Formula & System & Theory & Remark & Result \\
\hline
missing gallium atom with added H near the interface of amorphous HfO$_2$ on amorphous InGa$_3$Zn$_2$O$_8$ & 3.0 angstroms inside the InGa$_3$Zn$_2$O$_8$ (amorphous) from interface 1 & r2SCAN meta-GGA & one site in one model; a metastable level in HSE06; the glass itself may hold the carrier; includes a wider rearrangement of the stack; the same calculation in HSE06 missed its lab check & E(0/-1) − E$_V$, with E$_V$ of amorphous InGa$_3$Zn$_2$O$_8$ 1.52 eV; E(-1/-2) − E$_V$, with E$_V$ of amorphous InGa$_3$Zn$_2$O$_8$ 0.50 eV \\
an O vacancy with added S near the interface of amorphous Al2O3 on amorphous InGa3Zn2O8 & 0.3 Å into the amorphous InGa3Zn2O8 from interface 1 & HISS & one site in one model; a metastable level in HSE06; the glass itself may hold the carrier; includes a wider rearrangement of the stack; an unsure charge correction; the same calculation in HSE06 missed its lab check & E(+4/+3) − E$_V$, with E$_V$ of amorphous InGa$_3$Zn$_2$O$_8$ 3.73 eV \\